Q: What does GW (G₀W₀@PBEsol) give for OsSe2 (Pnnm)?
A: The calculated smallest direct gap is 0.578 eV.

Task: estimate the DFT (PBE) result for Ga3AlP3As (Amm2).
Answer: energy of formation -0.44 eV per atom

Q: What does RPBE give for ordered Sc0.5In0.5N (R-3m, #166) (remark: doubtful: it includes the strain energy of another functional's geometry)?
A: The energy of formation is -0.60 eV per atom.

Q: What does GFN1-xTB (tight binding) give for GeSi11 (Cm) (-2.4% biaxial strain in the (001) plane, other dimensions held)?
A: The energy relative to the unstrained cell is 16.74 meV/atom and the mean in-plane stress, positive in tension is -5.372 GPa.

Task: estimate the r2SCAN meta-GGA result for Cu3AgO2 (Cmce, #64) (under biaxial strain of -2% in the (001) plane).
Answer: volume 14.1 Å³ per atom

Q: What does MACE-MPA-0 (machine-learned potential) give for Y2La4O9 (R3, #146) (under biaxial strain of +0.5% in the (0001) plane)?
A: The lowest optical phonon at the zone centre (negative if imaginary) is 75.91 cm⁻¹.

Q: What does DFT-LDA give for Zr2SnBaO6 (Pmm2, #25) (under biaxial strain of -3.6% in the (010) plane) (remark: doubtful)?
A: The hole mass (harmonic mean over directions) is 1.230 m_e.

Task: estimate the DFT (PBEsol) result for AlGaO3 (Cm, #8) (under biaxial strain of -0.8% in the (100) plane).
Answer: volume 9.9 Å³ per atom

In the lab, unstrained TiO2 (anatase, I41/amd) shows a band gap of 3.2 eV (bulk value).
Task: estimate the GFN1-xTB (tight binding) result for anatase titanium dioxide (I41/amd, #141) (uniaxial [110] strain of -1%).
Answer: calculated band gap 1.72 eV

Q: What does DFT (PBE) give for ordered Cd0.75Zn0.25S (P3m1, #156) (under biaxial strain of -1.2% in the (0001) plane)?
A: The volume is 24.4 Å³ per atom.

Task: estimate the DFT (PBE) result for Cr2FeS2Se2 (C2/m, #12) (under biaxial strain of +0.8% in the (001) plane).
Answer: lattice constant a 12.76 Å, lattice constant b 3.520 Å, lattice constant c 6.171 Å, density 5.151 g/cm³, mean distance to the nearest neighbour 2.446 Å and shortest distance from Se to its first shell of neighbours 2.478 Å

Q: What does DFT (PBEsol) give for W2Hf (Fd-3m, #227) (cell parameters taken from HfV2)?
A: The density of states within about 0.2 eV of the Fermi level is 0.404 states/eV per atom.

When HfO2 (phase not stated) at ambient pressure is measured, the electronic permittivity is 4 (from refractive index squared).
Task: estimate the DFT (PBEsol) result for cubic hafnium oxide (under 8 GPa).
Answer: lowest optical phonon at the zone centre (negative if imaginary) 266.6 cm⁻¹ and mean electronic relative permittivity 5.215

Task: estimate the DFT (PBE) result for ordered In0.5Al0.5Sb (R3m, #160) (under 0.5 GPa).
Answer: change in volume -1.138 %

Task: estimate the r2SCAN meta-GGA result for Si2ZrO6 (Immm, #71) (remark: doubtful).
Answer: mean electron mass 0.58 electron masses

Q: What does DFT (PBE) give for AlInO3 (R32, #155)?
A: The density is 5.778 g/cm³, the mean distance to the nearest neighbour is 1.991 Å, the lattice constant a is 5.240 Å, the lattice constant c is 13.76 Å and the mean distance from the In site to its 6 nearest neighbours is 2.205 Å.